| formula | space group | method | remark | result |
|---|---|---|---|---|
| tetragonal Ca4Mn4Sn3Ge | I4mm | PBEsol | not the ground state | volume per atom 22.8 Å³ per atom |
| WRu2VC4 | Pmm2 | LDA+SOC | - | density of states within about 0.2 eV of the Fermi energy 0.223 states/eV per atom |
| tetragonal Ti4WCo3 | P4/mmm | HSEsol | - | calculated electronic band gap 0.00 eV |
| tetragonal AgAu5In2 | I4/mmm | HISS | doubtful: it relaxed to a cell whose proportions differ from the given one's by over 8% | calculated electronic band gap 0.00 eV |